Simulation summary

compound, symmetry, case, theory, remark, result
Nb6PbS16, Amm2, -, r2SCAN meta-GGA, -, electronic DOS in a window of about ±0.4 eV centered on the Fermi energy 0.293 states/eV per atom
NbTe2, P63/mmc, -1% biaxial strain in the (0001) plane, DFT-LDA, -, electronic DOS in a window of about ±0.4 eV centered on the Fermi energy 0.668 states/eV per atom
Rh4YSi6, I-42m, -, HSE06 hybrid DFT, -, electronic DOS in a window of about ±0.4 eV centered on the Fermi energy 0.232 states/eV per atom
Pt3NiZr4Ge4, Pm, -, r2SCAN-L, "doubtful: the average over energy may be far from the value at the Fermi level itself, and can even change the other way", electronic DOS in a window of about ±0.4 eV centered on the Fermi energy 0.328 states/eV per atom
IrGe4, P3_121, -1% [11-20] uniaxial strain, vdW-DF-cx, -, electronic DOS in a window of about ±0.4 eV centered on the Fermi energy 0.234 states/eV per atom
V4Zr4SiGe3, Pm, -, HSE06 hybrid DFT, -, electronic DOS in a window of about ±0.4 eV centered on the Fermi energy 0.435 states/eV per atom
Ta15Ti, Pm-3m, -, HSE06 hybrid DFT, -, electronic DOS in a window of about ±0.4 eV centered on the Fermi energy 1.124 states/eV per atom
Sc6Zn7, R-3m, -, HSE06 hybrid DFT, -, electronic DOS in a window of about ±0.4 eV centered on the Fermi energy 0.736 states/eV per atom
LaAu3O4, Pm-3n, -, HSEsol, -, electronic DOS in a window of about ±0.4 eV centered on the Fermi energy 0.245 states/eV per atom
Sc2Ta3S6, R32, -, HSE06 hybrid DFT, -, electronic DOS in a window of about ±0.4 eV centered on the Fermi energy 0.524 states/eV per atom
Cd2NF, Fd-3m, using the Ca2NF cell parameters, vdW-DF-cx, -, electronic DOS in a window of about ±0.4 eV centered on the Fermi energy 0.278 states/eV per atom
HgSn4PbSe6, P2/m, (010) plane strained biaxially by +1%, r2SCAN meta-GGA, -, electronic DOS in a window of about ±0.4 eV centered on the Fermi energy 0.215 states/eV per atom; strain energy per atom 1.194 meV/atom; average in-plane stress (tensile positive) 0.687 GPa